Simulation summary

CaHf2N3 (Immm, orthorhombic)
functional: r²SCAN
incompressibility: 161 GPa

Ba6MnNb4O18 (R-3m, rhombohedral)
functional: r²SCAN
incompressibility: 129 GPa

Li3Rh4AgCd4Sn4 (P-43m, cubic)
functional: r2SCAN+rVV10
incompressibility: 100 GPa

Si3C5 (P-43m, cubic)
functional: r2SCAN+rVV10
incompressibility: 254 GPa

Mn3Fe3Si2P (P-62m, hexagonal)
functional: r²SCAN
incompressibility: 182 GPa

SrTh13RuS13 (R3, rhombohedral)
functional: r2SCAN+rVV10
incompressibility: 113 GPa

2H-tantalum(IV) sulfide
functional: r2SCAN+D4
incompressibility: 49 GPa

Pd2Bi (I4/mmm, tetragonal)
functional: r²SCAN
incompressibility: 123 GPa

Sc2SbSe (R-3m)
functional: GGA-PBEsol
incompressibility: 80 GPa

Zn3Ge2Se4S3 (C2221, orthorhombic)
functional: r²SCAN
incompressibility: 42 GPa

Hf3Pt2CuInGe2 (P3m1)
functional: r²SCAN
incompressibility: 144 GPa

LiMg14Ni4MoO20 (P21/m, monoclinic)
functional: r2SCAN+U
incompressibility: 172 GPa

HfTi2C2Bi2 (R-3m, rhombohedral)
functional: r²SCAN
incompressibility: 61 GPa

Ta2Nb3Ni17TlSb2 (P4/mmm)
functional: r²SCAN
incompressibility: 103 GPa

NbRh4Be3 (P4/mmm, tetragonal)
functional: r²SCAN
incompressibility: 228 GPa

Cs2RbAl2AsSe3 (P212121, orthorhombic)
functional: r2SCAN+rVV10
incompressibility: 20 GPa

KNb24C12O8 (P-3m1, trigonal)
functional: r²SCAN
incompressibility: 99 GPa

BaCu4Ag (Cmmm)
functional: r²SCAN
incompressibility: 76 GPa

Ti5AlPb2 (P4/mmm, tetragonal)
functional: r²SCAN
incompressibility: 87 GPa

Gd3InS6 (Pnnm, orthorhombic)
functional: r²SCAN
incompressibility: 83 GPa

ScNiGa2 (Cmcm, orthorhombic)
functional: r²SCAN
incompressibility: 119 GPa

Mg13Ni4VO18 (P4/nmm, tetragonal)
functional: r2SCAN+U
incompressibility: 176 GPa

Bi6TaO12 (R-3, rhombohedral)
functional: r²SCAN
incompressibility: 76 GPa

YOCl (yttrium oxide chloride) (Pmmn, orthorhombic)
functional: r²SCAN
incompressibility: 25 GPa

LaB2C (R-3m, rhombohedral)
functional: r²SCAN
incompressibility: 142 GPa

Cu2Ni4(TeO6)(TeO3)2 (P21212)
functional: r2SCAN+U
incompressibility: 92 GPa

Be2(BO3)F (Pbca)
functional: r²SCAN
incompressibility: 68 GPa

La9Pt26B10 (I4/mmm, tetragonal)
functional: r²SCAN
incompressibility: 163 GPa

RuPdSi2 (P21, monoclinic)
functional: r²SCAN
incompressibility: 218 GPa

Nd2Si2O7 (neodymium pyrosilicate) (P41212, tetragonal)
functional: r²SCAN
incompressibility: 142 GPa

CsMnSe2 (P6222, hexagonal)
functional: r2SCAN+rVV10
incompressibility: 15 GPa

CaInN (Cmcm, orthorhombic)
functional: r2SCAN+rVV10
incompressibility: 82 GPa